{"compound": "Fe6Ga2N", "space_group": "P4/mmm", "system": "substitutional S impurity at the N site, 1 out of 4", "method": "HSE12s", "M_tot per cell [μ_B]": 71.17, "largest local magnetic moment (spin contribution) [μ_B]": 3.364}
{"compound": "Ag2FeSnSe4", "space_group": "Pmn2_1", "system": "substitutional Sb impurity at the Sn site, 1 out of 4", "method": "LC-ωPBE", "M_tot per cell [μ_B]": 1, "largest local magnetic moment (spin contribution) [μ_B]": 3.588}
{"compound": "KNCO", "space_group": "R3m", "system": "substitutional Si impurity at the N site, 1 out of 16", "method": "LDA", "M_tot per cell [μ_B]": 1, "largest local magnetic moment (spin contribution) [μ_B]": 0.465}
{"compound": "Zr2Sn2S3Se5", "space_group": "P3m1", "system": "neutral Sn-on-Se antisite (site 5 of 5), 36-atom cell", "method": "rVV10", "remark": "doubtful: the moment doesn't fit the electron count, so bands are partly filled on this k-mesh", "M_tot per cell [μ_B]": 1.25, "largest local magnetic moment (spin contribution) [μ_B]": 0.316}